Simulation summary

## C adatom on Mo(110)
transition-state theory on RPBE with r2SCAN+rVV10's prefactor results
remark: the same calculation in r2SCAN+rVV10 missed its lab check on barriers
surface-diffusion hop rate per path, lowest-barrier direction, 25 °C: 8.7e-05 s⁻¹
surface-diffusion hop rate per path, lowest-barrier direction, 100 °C: 0.22 s⁻¹
surface-diffusion hop rate per path, lowest-barrier direction, 250 °C: 1700 s⁻¹
surface-diffusion hop rate per path, lowest-barrier direction, 400 °C: 250000 s⁻¹

## amorphous InGaZnO₄ with a low mass density of 4.75 g cm⁻³, Zn atom (bonded to 5 O at 1.95 to 2.35 Å), defect-free, quenched sample 6
HSE06 on r2SCAN geometries results
remark: such values missed their lab check; a learned potential made the glass
zinc-67 quadrupolar coupling C_Q: -22.5 MHz

## SiF₄ adsorbate on a bare m-HfO₂(-111) slab, coverage 0.76 per nm², intact
r2SCAN+rVV10 results
remark: not checked against measurements; at best metastable, as a reacted form is lower in r2SCAN+rVV10
E_slab+ads − E_slab − E_ads,free: -2.07 eV

## amorphous SiO₂ surface with an OH density of 4.1 nm⁻², RuO4 adsorbed on a full inhibitor layer of octylphosphonic acid (bound by OctPO3H2 + OH* → PC8H18O3* + H2O; 4.1 per nm²), 1.45 nm² cell
transition-state theory on rev-vdW-DF2//r2SCAN+rVV10 results
remark: not checked against measurements; one patch of a glass that a learned potential made; the slab has a lower form; with estimated vibrations
molecular desorption activation energy from the local Arrhenius slope at 250 °C: 0.39 eV
log10[k_des,mol (s⁻¹)] at 150 °C: 10.7
log10[k_des,mol (s⁻¹)] at 250 °C: 11.6
log10[k_des,mol (s⁻¹)] at 350 °C: 12.2